HgMg4S5 (I-4) by DFT-HSE06 -> calculated band gap 3.45 eV
MgCN2 (R-3m), under biaxial strain of -1% in the (11-20) plane by DFT-HSE06 -> calculated band gap 5.20 eV
IrCuAl2 (Cmme), under 3 GPa pressure by HSE12s+SOC -> calculated band gap 0.00 eV
MgCdZnSe2S (P1), P1 order with 50% unlike pairs by PBE0-1/3 -> calculated band gap 3.68 eV
Nb6CuAsP (P-6), under biaxial strain of -1.2% in the (0001) plane by DFT-HSE06 -> calculated band gap 0.00 eV
Co2HfGe2 (I4/mmm) by DFT (LDA) -> calculated band gap 0.00 eV
AgAl (Cmmm) by SCAN -> calculated band gap 0.00 eV
Cu6GaSb (Pmm2), under 5 GPa pressure by DFT-r2SCAN -> calculated band gap 0.00 eV
La2NiSb (Pnma), uniaxial strain ∥ [001]: +1% by DFT-HSE06 -> calculated band gap 0.00 eV
C18H10Cl2O2Se2 (P-1) by HSE06+D3 -> calculated band gap 1.93 eV
Au6Sn2Bi3Sb (Amm2), uniaxially strained by +1.6% along [001], zero transverse strain by DFT-PBEsol -> calculated band gap 0.00 eV
Ca2SnO4 (I4/mmm) by DFT-HSE06 -> calculated band gap 4.60 eV; vs experiment: Ca2SnO4 (Pbam): band gap = 5.05 eV
Fe4AlSi3 (P4/mmm), under biaxial strain of -2.4% in the (100) plane by DFT-PBEsol -> calculated band gap 0.00 eV
BaNa4Y4 (I4/mmm) by MS1 -> calculated band gap 0.00 eV
Ta4W5 (P-3m1) by DFT-HSE06 -> calculated band gap 0.00 eV
Magnéli phase V9O17 by DFT-HSE06 (remark: doubtful: the cells may differ in a second way, such as a distortion that only some of them made, so their differences needn't come from the stated change) -> calculated band gap 0.65 eV